First-principles data

At the DFT-r2SCAN level, a (10-11)-oriented surface of Ti$_{2}$AsTe in P-6m2 shows a surface energy of 0.82 J/m².
At the DFT-r2SCAN level, Nb4WSb4O19 in Cc shows a bulk modulus of 68 GPa.
According to r2SCAN+rVV10, Cd2Zn2Te3Se in C2 has a net magnetic moment of 0.00 μB per atom.
According to DFT-r2SCAN, L21 AlTiPd$_{2}$ has a density of 7.98 g/cm³, an energy above competing phases of -28 meV/atom, a cohesive energy of 4.89 eV/atom and a states at Fermi level of 0.82 per eV per atom.